Computed values

We ran DD-PBE0 on HSE06 geometries on the point defect K_Ga in wurtzite GaN [P6_3mc] (charge -1, spin 1/2, about Cs symmetry, nucleus: Ga with 4 N at 1.93 to 1.94 Å, 1.94 Å from the atom with the most spin, mean of 2 alike) and found that its e²qQ/h for ⁶⁹Ga is 16.5 MHz and its Voronoi spin population of the atom is -0.007 electrons.